crystal & space group & system & functional & remark & result \\
\hline
GaAs (F-43m) with C on 6.25% of the Ga sites (1.4×10²¹ cm⁻³) & - & periodic array of neutral dopants, at the undoped r2SCAN lattice & r2SCAN & not checked against measurements & computed lattice-strain contribution to the doping-induced band gap change 0.201 eV \\
the gas-phase reaction Si(OCH3)3(CH2CH2CH3) + SiH3NHSiH3 → Si(OCH3)2(N(SiH3)2)(CH2CH2CH3) + CH3OH & - & second reactant: a molecular model of an imide bridge; surface modeled: silicon nitride & ωB97M-V//ωB97X-D3(BJ) & not checked against measurements & heat of reaction ΔH at 298 K 21.7 kJ/mol; free enthalpy of reaction Δ$_{r}$G at 100 °C and 1 bar 32.3 kJ/mol; free enthalpy of reaction Δ$_{r}$G at 200 °C and 1 bar 34.8 kJ/mol; free enthalpy of reaction Δ$_{r}$G at 300 °C and 1 bar 37.2 kJ/mol; free enthalpy of reaction Δ$_{r}$G at 400 °C and 1 bar 39.6 kJ/mol \\
orthorhombic Si$_{2}$N$_{2}$O & #36 & F-on-O substitution paired with a Si vacancy (F$_{\mathrm{O}}$–V$_{\mathrm{Si}}$), charge -2, spin 1/2, about C1 symmetry, nucleus: N with 2 Si at 1.62 to 1.63 Å, 3.0 Å from the atom with the most spin & HSE06 & - & PAW-sphere p spin population of the atom 0.044 electrons \\
In-Ga-Zn oxide (amorphous, 10:1:1 metal atomic ratio) & - & O atom (bonded to 3 In; 3.51 Å from the defect) at interstitial H (charge -1; as a hydroxyl; nearest metals In at 2.6 Å, Ga at 2.7 Å, In at 2.7 Å, In at 2.7 Å and In at 2.8 Å) & HSE06 on r2SCAN geometries & such values missed their lab check; a learned potential made the glass; it may ionize in a larger cell; metals trap two of the electrons, and in HSE06 such forms are almost never as stable as charge +1 & ¹⁷O NMR quadrupolar coupling parameter C_Q 5.27 MHz \\